First-principles data

[HSE06] SrAuSi₂P₃ (No. 11): mean nearest-neighbour (NN) distance of strontium for a coordination number of 7 = 3.254 Å